First-principles data

At the transition-state theory on rev-vdW-DF2//r²SCAN+rVV10 (no better than guessing on published processes) level, the initial uptake of WCl5 with no inhibitor on clean (0001) surface of cobalt in comparison with amorphous SiO2 bearing 4.1 OH per square nanometer (precursor at 10 Pa) (remark: this method missed its lab check on sticking probabilities; first steps on ideal surfaces, not a film's selectivity; one patch of a glass that a learned potential made; the slab has a lower form; this approach missed its lab check on selectivity; uptake on Co(0001) may be too high) shows a lg of the substrate-to-substrate uptake rate ratio, Co(0001) divided by SiO2, T = 250 °C of 1.3, a lg of the substrate-to-substrate uptake rate ratio, Co(0001) divided by SiO2, T = 400 °C of 2.0 and a lg of the substrate-to-substrate uptake rate ratio, Co(0001) divided by SiO2, T = 550 °C of 2.3.